Formula; Space group; System; Functional; Remark; Result
Sc2S3; P-1, #2; P_S defect, 2i Wyckoff site with reduced coordinates (0.01, 0.71, 0.88); r²SCAN with HSE06 band edges; -; "zero-phonon line (ZPL) for electron capture at q = 0 1.57 eV; relaxation energy for electron capture in charge state 0 0.46 eV; average phonon energy for electron capture in charge state 0 36 meV; HR factor S, lower limit (e⁻ capture, charge state 0) 12.7; classical activation energy for non-radiative electron capture by a centre of charge 0 0.66 eV; emission maximum assuming radiative electron capture by a center of charge 0 1.11 eV"
ordered GaAs0.25P0.75; P-43m, #215; As_Ga defect; HSE06; -; "transition level ε(2+/+) measured from the VBM 0.74 eV; transition level ε(2+/+) measured down from the CBM 1.20 eV; transition level ε(+/0) measured from the VBM 1.11 eV; donor ionization energy (+/0) 0.84 eV"
AgCd2InS4; I-42m; Ag vacancy; HSE06; further charges may be stable; "transition level ε(+/-) measured from the VBM 0.17 eV; transition level ε(+/-) measured down from the CBM 1.59 eV"
Ti3Ru4Zn(01-12) surface; R-3m, #166; top layer half a plane of Ti, then 2 Ru; r2SCAN; -; surface energy γ 2.8 J m-2